Calculated properties

formula & system & functional & mean static permittivity (at fixed strain) & lowest principal static permittivity (at fixed strain) & middle principal static permittivity (at fixed strain) & highest principal static permittivity (at fixed strain) \\
\hline
monoclinic (P21/c) HfO2 with Sn on 3.12% of the cation sites & stress-free, one quasi-random Hf31SnO64 cell & PBEsol & 18.2 & 14.9 & 18.8 & 20.8 \\